r2SCAN+rVV10 predicts that Co₅IrNi₂Si₄ (cobalt iridium nickel silicide) (space group I4̄2m, no. 121) has a D(E) averaged from about 0.4 eV below to about 0.4 eV above EF of 0.905 states/eV per atom and a mixing energy relative to Ir₃NiSi₂ and Co₃NiSi₂ in the P4̄m2 structure of 6.820 meV per atom.